Simulation summary

We ran DFT-HSE06 on As_{Si} in Si40N40O20 glass (arithmetic mean over sites) (remark: this method failed its lab check in oxides; a learned potential made the glass) and found that its (+1/0) thermodynamic transition level above the valence band edge is 1.61 eV, its donor ionization energy (+1/0) is 3.08 eV, its acceptor ionization energy (0/-1) is 1.51 eV, its (0/-1) thermodynamic transition level below the conduction band edge is 3.18 eV, its (+1/-1) thermodynamic transition level above the valence band edge is 1.56 eV and its (+1/-1) thermodynamic transition level below the conduction band edge is 3.13 eV.

When electrons trapped by the film itself in amorphous Zr2Al2O7 (mean over sites) is calculated with DFT-HSE06 (remark: this method failed its lab check; a learned potential made the glass), the acceptor ionization energy (0/-1) is 4.69 eV, the (0/-1) thermodynamic transition level below the conduction band edge is 0.58 eV, the (-1/-2) thermodynamic transition level above the valence band edge is 4.89 eV, the (-1/-2) thermodynamic transition level below the conduction band edge is 0.38 eV, the (0/-2) thermodynamic transition level above the valence band edge is 4.79 eV and the (0/-2) thermodynamic transition level below the conduction band edge is 0.48 eV.

We ran DFT-r2SCAN on Ru_{i} in O66.67Hf16.67Si16.67 glass (arithmetic mean over sites) (remark: the same calculation in HSE06 failed its lab check; a learned potential made the glass) and found that its (+3/+2) thermodynamic transition level above the valence band edge is 1.00 eV, its (+2/+1) thermodynamic transition level above the valence band edge is 2.20 eV and its (+1/0) thermodynamic transition level above the valence band edge is 2.78 eV.

We ran DFT-HSE06 on Au_{i} in O60Al40 glass (arithmetic mean over sites) (remark: this method failed its lab check; a learned potential made the glass) and found that its (+3/+2) thermodynamic transition level above the valence band edge is 0.93 eV, its (+3/+2) thermodynamic transition level below the conduction band edge is 4.53 eV, its (+2/+1) thermodynamic transition level above the valence band edge is 0.84 eV, its (+2/+1) thermodynamic transition level below the conduction band edge is 4.63 eV, its (+1/0) thermodynamic transition level above the valence band edge is 3.59 eV and its donor ionization energy (+1/0) is 1.87 eV.

When interstitial Ni in amorphous Ta2O5 (mean over sites) is calculated with DFT-HSE06 (remark: this method failed its lab check; a learned potential made the glass), the (+3/+2) thermodynamic transition level above the valence band edge is 0.82 eV, the (+3/+2) thermodynamic transition level below the conduction band edge is 4.06 eV, the (+2/+1) thermodynamic transition level above the valence band edge is 3.25 eV, the (+2/+1) thermodynamic transition level below the conduction band edge is 1.63 eV, the (+1/0) thermodynamic transition level above the valence band edge is 4.57 eV and the donor ionization energy (+1/0) is 0.32 eV.

We ran DFT-r2SCAN on holes trapped by the film itself in amorphous TiO2 (mean over sites) (remark: the same calculation in HSE06 failed its lab check; a learned potential made the glass) and found that its (+2/+1) thermodynamic transition level above the valence band edge is 1.22 eV, its (+1/0) thermodynamic transition level above the valence band edge is 0.43 eV and its (+2/0) thermodynamic transition level above the valence band edge is 0.83 eV.

We ran DFT-r2SCAN on N_{O} in O60La40 glass (arithmetic mean over sites) (remark: the same calculation in HSE06 failed its lab check; a learned potential made the glass) and found that its (+1/0) thermodynamic transition level above the valence band edge is 1.71 eV, its acceptor ionization energy (0/-1) is 1.31 eV and its (+1/-1) thermodynamic transition level above the valence band edge is 1.51 eV.

We ran DFT-r2SCAN on Y_{Ge} in O66.67Ge33.33 glass (arithmetic mean over sites) (remark: the same calculation in HSE06 failed its lab check; a learned potential made the glass) and found that its acceptor ionization energy (0/-1) is 1.29 eV.

We ran DFT-r2SCAN on interstitial Cu in amorphous Si4O5N2 (mean over sites) (remark: the same calculation in HSE06 failed its lab check in oxides; a learned potential made the glass) and found that its (+2/+1) thermodynamic transition level above the valence band edge is -0.70 eV, its (+1/0) thermodynamic transition level above the valence band edge is 2.81 eV, its acceptor ionization energy (0/-1) is 2.18 eV and its (+1/-1) thermodynamic transition level above the valence band edge is 2.49 eV.

We ran DFT-HSE06 on H_{O} in O66.67Hf33.33 glass (arithmetic mean over sites) (remark: this method failed its lab check; a learned potential made the glass) and found that its (+1/0) thermodynamic transition level above the valence band edge is 4.82 eV, its donor ionization energy (+1/0) is 0.79 eV, its acceptor ionization energy (0/-1) is 4.59 eV and its (0/-1) thermodynamic transition level below the conduction band edge is 1.02 eV.

When N_{O} in O60Y40 glass (arithmetic mean over sites) is calculated with DFT-r2SCAN (remark: the same calculation in HSE06 failed its lab check; a learned potential made the glass), the (+1/0) thermodynamic transition level above the valence band edge is 1.36 eV, the acceptor ionization energy (0/-1) is 1.40 eV and the (+1/-1) thermodynamic transition level above the valence band edge is 1.38 eV.

When S_{O} in O75W25 glass (arithmetic mean over sites) is calculated with DFT-r2SCAN (remark: the same calculation in HSE06 failed its lab check; a learned potential made the glass), the (+2/+1) thermodynamic transition level above the valence band edge is 2.06 eV, the (+1/0) thermodynamic transition level above the valence band edge is 1.06 eV, the acceptor ionization energy (0/-1) is 2.62 eV and the (+2/0) thermodynamic transition level above the valence band edge is 1.56 eV.

We ran DFT-r2SCAN on Ge_{La} in O60La20Al20 glass (arithmetic mean over sites) (remark: the same calculation in HSE06 failed its lab check; a learned potential made the glass) and found that its (+1/0) thermodynamic transition level above the valence band edge is 2.86 eV, its acceptor ionization energy (0/-1) is 1.64 eV and its (+1/-1) thermodynamic transition level above the valence band edge is 2.25 eV.

When Ge_{Hf} in O63.64La18.18Hf18.18 glass (arithmetic mean over sites) is calculated with DFT-HSE06 (remark: this method failed its lab check; a learned potential made the glass), the (+1/0) thermodynamic transition level above the valence band edge is 0.78 eV, the donor ionization energy (+1/0) is 4.55 eV, the acceptor ionization energy (0/-1) is 4.24 eV, the (0/-1) thermodynamic transition level below the conduction band edge is 1.09 eV, the (-1/-2) thermodynamic transition level above the valence band edge is 2.88 eV and the (-1/-2) thermodynamic transition level below the conduction band edge is 2.45 eV.

We ran DFT-r2SCAN on a substitutional Bi impurity at the Al site in Al2HfO5 glass (mean across sites) (remark: the same calculation in HSE06 failed its lab check; a learned potential made the glass) and found that its (+2/+1) thermodynamic transition level above the valence band edge is 0.87 eV, its (+1/0) thermodynamic transition level above the valence band edge is 0.86 eV, its acceptor ionization energy (0/-1) is 3.69 eV and its (+2/0) thermodynamic transition level above the valence band edge is 0.86 eV.

We ran DFT-HSE06 on Ge_{Ti} in O60Sr20Ti20 glass (arithmetic mean over sites) (remark: this method failed its lab check; a learned potential made the glass) and found that its (0/-2) thermodynamic transition level above the valence band edge is 4.00 eV and its (0/-2) thermodynamic transition level below the conduction band edge is 0.81 eV.

When Ga on Zr's site in amorphous ZrO2 (mean over sites) is calculated with DFT-r2SCAN (remark: the same calculation in HSE06 failed its lab check; a learned potential made the glass), the acceptor ionization energy (0/-1) is 0.31 eV, the (-1/-2) thermodynamic transition level above the valence band edge is 3.92 eV, the (-2/-3) thermodynamic transition level above the valence band edge is 3.56 eV and the (-1/-3) thermodynamic transition level above the valence band edge is 3.74 eV.

We ran DFT-r2SCAN on holes trapped by the film itself in O63.64La18.18Si18.18 glass (arithmetic mean over sites) (remark: the same calculation in HSE06 failed its lab check; a learned potential made the glass) and found that its (+2/+1) thermodynamic transition level above the valence band edge is 0.86 eV, its (+1/0) thermodynamic transition level above the valence band edge is 0.32 eV and its (+2/0) thermodynamic transition level above the valence band edge is 0.59 eV.

When Ba_{Si} in N57.14Si42.86 glass (arithmetic mean over sites) is calculated with DFT-r2SCAN (remark: the same calculation in HSE06 failed its lab check in oxides; a learned potential made the glass), the acceptor ionization energy (0/-1) is 0.85 eV, the (-1/-2) thermodynamic transition level above the valence band edge is 0.83 eV and the (0/-2) thermodynamic transition level above the valence band edge is 0.84 eV.

When P_{Al} in Al50N50 glass (arithmetic mean over sites) is calculated with DFT-r2SCAN (remark: the same calculation in HSE06 failed its lab check in oxides; a learned potential made the glass), the (+2/+1) thermodynamic transition level above the valence band edge is 1.44 eV, the (+1/0) thermodynamic transition level above the valence band edge is 0.82 eV, the acceptor ionization energy (0/-1) is 2.46 eV and the (+2/0) thermodynamic transition level above the valence band edge is 1.13 eV.

We ran DFT-HSE06 on Eu_{Si} in O66.67Si33.33 glass (arithmetic mean over sites) (remark: this method failed its lab check; a learned potential made the glass; HSE06 spreads holes too much in silica) and found that its acceptor ionization energy (0/-1) is 2.31 eV, its (0/-1) thermodynamic transition level below the conduction band edge is 5.18 eV, its (-1/-2) thermodynamic transition level above the valence band edge is 7.00 eV and its (-1/-2) thermodynamic transition level below the conduction band edge is 0.49 eV.

We ran DFT-HSE06 on interstitial Ag in amorphous Sc2O3 (mean over sites) (remark: this method failed its lab check; a learned potential made the glass) and found that its acceptor ionization energy (0/-1) is 3.86 eV, its (0/-1) thermodynamic transition level below the conduction band edge is 1.62 eV, its (+3/+1) thermodynamic transition level above the valence band edge is 1.25 eV, its (+3/+1) thermodynamic transition level below the conduction band edge is 4.24 eV, its (+1/-1) thermodynamic transition level above the valence band edge is 4.09 eV and its (+1/-1) thermodynamic transition level below the conduction band edge is 1.40 eV.

When electrons trapped by the film itself in O71.43Nb28.57 glass (arithmetic mean over sites) is calculated with DFT-HSE06 (remark: this method failed its lab check; a learned potential made the glass), the acceptor ionization energy (0/-1) is 3.94 eV, the (0/-1) thermodynamic transition level below the conduction band edge is 0.37 eV, the (-1/-2) thermodynamic transition level above the valence band edge is 4.03 eV, the (-1/-2) thermodynamic transition level below the conduction band edge is 0.28 eV, the (0/-2) thermodynamic transition level above the valence band edge is 3.99 eV and the (0/-2) thermodynamic transition level below the conduction band edge is 0.33 eV.

When Y_{Al} in O62.5Al25Si12.5 glass (arithmetic mean over sites) is calculated with DFT-r2SCAN (remark: the same calculation in HSE06 failed its lab check; a learned potential made the glass), the (+1/0) thermodynamic transition level above the valence band edge is -0.16 eV and the acceptor ionization energy (0/-1) is 4.72 eV.